{"compound": "tetragonal BaTeS₂", "space_group": "P4̄2₁m", "system": "(100) face, 3.6 Å film", "method": "HSE06@PBE", "calculated smallest valence-to-conduction band gap at the same k-point [eV]": 1.781}
{"compound": "tetragonal ZrMnAuIn", "space_group": "P4mm", "system": "(110) face, 4.9 Å film", "method": "DFT-PBE", "calculated band gap Eg [eV]": 0.00}
{"compound": "KZn4As3", "space_group": "P4/mmm", "system": "neutral K vacancy, 32-atom cell", "method": "DFT-r2SCAN", "mean outward displacement of first-shell atoms from the defect site [Å]": -0.013, "greatest distance moved by any host atom [Å]": 0.093}
{"compound": "orthorhombic Ba₂OI₂", "space_group": "Ibam", "system": "Te_I, 25% Te", "method": "DFT-PBE", "unit-cell edge length a [Å]": 7.783, "b [Å]": 13.99, "length of lattice vector c [Å]": 6.806, "average nearest-neighbor distance at the 10-coordinate dopant site [Å]": 3.867, "atomic volume change ΔΩ/Ω0 [%]": -0.234}
{"compound": "indium mononitride", "system": "(112̄0) face, 7.0 Å film", "method": "DFT (LDA)", "surface energy per unit area [J m-2]": 1.61}
{"compound": "tetragonal IrRhAl₂", "space_group": "P4/mmm", "system": "(110) face, 8.4 Å film", "method": "r2SCAN+rVV10", "average DOS within approximately ±0.2 eV of the Fermi level [states/eV per atom]": 0.407}
{"compound": "YScGaN3", "space_group": "P3m1", "system": "Sn substituting for Ga, 1 in 4", "method": "MACE-MPA-0 (machine-learned potential)", "ΔE_sub [eV]": 1.08}
{"compound": "orthorhombic Mg₃ZnS₄", "space_group": "Cmmm", "system": "neutral Va_Zn, 32-atom cell, from the pure elements", "method": "DFT-PBE", "remark": "doubtful: it includes the strain energy of another functional's geometry", "defect formation enthalpy ΔHf [eV]": 3.43}
{"compound": "Ga2PSb", "space_group": "R3m", "system": "(11-20) surface, 4.0 Å film", "method": "DFT-PBEsol", "E_vac − E_VBM [eV]": 5.10}
{"compound": "tetragonal AuTlSe₂", "space_group": "I4̄m2", "system": "(100) face, 3.7 Å film", "method": "r2SCAN+rVV10", "average DOS within approximately ±0.2 eV of the Fermi level [states/eV per atom]": 1.040}
{"compound": "InAs", "space_group": "Imm2", "system": "neutral As vacancy, under +2.25% of biaxial strain in the (110) plane, 32-atom cell", "method": "DFT-r2SCAN", "remark": "doubtful: the moment doesn't fit the electron count, so bands are partly filled on this k-mesh", "total spin moment per cell [μ_B]": 0.750, "largest atomic spin magnetic moment [μ_B]": 0.066}
{"compound": "tetragonal Fe₂CoNi", "space_group": "P4/mmm", "system": "(110) face, 8.1 Å film", "method": "DFT-PBE", "remark": "doubtful: it includes the strain energy of another functional's geometry", "surface energy per unit area [J m-2]": 1.85}